DFT results

We ran hybrid DFT (HSE06) on LuGaH4F2 (space group I4/mmm) and found that its theoretical bandgap energy is 3.30 eV.
When CaBiAsO6 (space group No. 149) is calculated with hybrid DFT (HSE06), the E_f is -1.57 eV/atom.